Calculated properties

Q: What does r²SCAN+rVV10 give for the removal of one surface atom as SiF(g) on Si(111), with one H on each top Si atom, after replacing 0.9 H per nm² by F (1.15 nm² cell) (remark: not checked against measurements; an upper bound)?
A: The removal energy at the easiest site found, with any ligands taken from the surface is 6.31 eV.

Task: estimate the RPBE//r²SCAN+rVV10 result for the removal of one surface atom as GeO(g) on Si0.5Ge0.5(100)-(2×1):H surface (one H on each dimer atom) with 13.1 O per nm² then adsorbed (in-plane supercell area: 1.23 nm2) (remark: not checked against measurements; a rebuilt layer, which a real surface needn't reach; an upper bound; one random arrangement of the alloy).
Answer: removal energy at the easiest site found, with any ligands taken from the surface 2.90 eV

Task: estimate the r²SCAN+rVV10 result for the removal of one surface atom as Al(g) on clean Al(111) surface after uptake of 3.6 N atoms/nm² (in-plane supercell area: 0.83 nm2) (remark: not checked against measurements; a rebuilt layer, which a real surface needn't reach; an upper bound).
Answer: removal energy at the easiest site found, with any ligands taken from the surface 4.75 eV

Q: What does rev-vdW-DF2//r²SCAN+rVV10 give for the removal of one surface atom as Cu(g) on clean Cu(110) surface after uptake of 1.4 I atoms/nm² (in-plane supercell area: 0.72 nm2) (remark: not checked against measurements; an upper bound)?
A: The removal energy at the easiest site found, with any ligands taken from the surface is 3.82 eV.

Q: What does r²SCAN+rVV10 give for the removal of one surface atom as SiF4(g) on α-quartz SiO2(0001) after exchange of 1.4 O/nm² for F at a F:O ratio of 2:1, starting from the bare siloxane termination (in-plane supercell area: 1.44 nm2) (remark: not checked against measurements; an upper bound)?
A: The removal energy at the easiest site found, with any ligands taken from the surface is 5.53 eV.

Q: What does r²SCAN+rVV10 give for the removal of one surface atom as H2O(g) on aminated monoclinic HfO2(001), with 3.8 bridging NH2 and 3.8 bridging OH per nm², after adsorbing 3.8 HCl per nm² (1.05 nm² cell) (remark: not checked against measurements; a rebuilt layer, which a real surface needn't reach; an upper bound; the starting surface has a lower form)?
A: The removal energy at the easiest site found, with any ligands taken from the surface is 2.29 eV.

Task: estimate the HSE06//r²SCAN+rVV10 result for the removal of one surface atom as AlF3(g) on 2.9 HF/nm² adsorbed on fluorinated α-Al2O3(0001) with an initial bridging-F coverage of 15.3 nm⁻² (in-plane supercell area: 1.37 nm2) (remark: not checked against measurements; a rebuilt layer, which a real surface needn't reach; an upper bound).
Answer: removal energy at the easiest site found, with any ligands taken from the surface 2.88 eV

Task: estimate the rev-vdW-DF2//r²SCAN+rVV10 result for the removal of one surface atom as InF3(g) on initially bare amorphous InGaZnO4, after adsorbing 7.7 HF per nm² (1.16 nm² cell) (remark: not checked against measurements; a rebuilt layer, which a real surface needn't reach; an upper bound; one patch of a glass that a learned potential made).
Answer: removal energy at the easiest site found, with any ligands taken from the surface 4.15 eV